Calculated properties

Li3NbS4 in P-43m, No. 215, ε_biax = +2.25% in the (001) plane / optB88-vdW (remark: doubtful) / hole conductivity effective mass (directional harmonic mean) 2.062 m₀
Sn2GeSiO8 in Cmmm / WC / hole conductivity effective mass (directional harmonic mean) 1.377 m₀
TaNb2VO10 in Pm, No. 6 / PBE / hole conductivity effective mass (directional harmonic mean) 2.390 m₀
Zn2SO in Cm, No. 8, [001], [100] shear strain component = +3% / WC / hole conductivity effective mass (directional harmonic mean) 0.430 m₀